Within r2SCAN+rVV10, monoclinic Ba8IrO2 (C2/m) is found to have an electronic density of states N(E_F) with SO coupling of 0.52 per eV per atom. Within DFT-r2SCAN, rhombohedral ErAu3Al7 (R-3c) is found to have an electronic density of states N(E_F) with SO coupling of 0.18 per eV per atom. tetragonal Sr2RhPt3Sb4 (P-4m2) was studied in DFT-r2SCAN, where its electronic density of states N(E_F) with SO coupling equals 0.56 per eV per atom. Within r2SCAN+rVV10, rhombohedral LaIn4SnS8 (R3m) is found to have an electronic density of states N(E_F) with SO coupling of 0.17 per eV per atom. Within r2SCAN+rVV10, monoclinic AuNb8Se20 (C2/m) is found to have an electronic density of states N(E_F) with SO coupling of 0.32 per eV per atom. Within r2SCAN+U+rVV10, Cs2VI6 (R-3m) is found to have an electronic density of states N(E_F) with SO coupling of 0.87 per eV per atom. Within DFT-r2SCAN, tetragonal Mg2Pd4Pt2B (I4/mmm) is found to have an electronic density of states N(E_F) with SO coupling of 0.35 per eV per atom. LuCdSn (I4/mmm) was studied in DFT-r2SCAN, where its electronic density of states N(E_F) with SO coupling equals 0.26 per eV per atom. orthorhombic In7Sn5 (Pmm2) was studied in DFT-r2SCAN, where its electronic density of states N(E_F) with SO coupling equals 0.48 per eV per atom. orthorhombic La2YAu2Zn2Si4 (Immm) was studied in DFT-r2SCAN, where its electronic density of states N(E_F) with SO coupling equals 0.38 per eV per atom. Within r2SCAN+rVV10, trigonal Y3As2Te (P-3m1) is found to have an electronic density of states N(E_F) with SO coupling of 0.23 per eV per atom. Within DFT-r2SCAN, Nb3AuGa2 (Cmmm) is found to have an electronic density of states N(E_F) with SO coupling of 0.39 per eV per atom. TaMnRhPt (Pmmm) was studied in DFT-r2SCAN, where its electronic density of states N(E_F) with SO coupling equals 0.51 per eV per atom and its SOC-corrected cohesive energy equals 5.89 eV/atom. VSbS2 (C2/c) was studied in DFT-r2SCAN, where its electronic density of states N(E_F) with SO coupling equals 0.36 per eV per atom. Within DFT-r2SCAN, hexagonal Pd2HfSb (P63/mmc) is found to have an electronic density of states N(E_F) with SO coupling of 0.55 per eV per atom. Within DFT-r2SCAN, tetragonal La2Rh4InSn3 (P-4m2) is found to have an electronic density of states N(E_F) with SO coupling of 0.68 per eV per atom.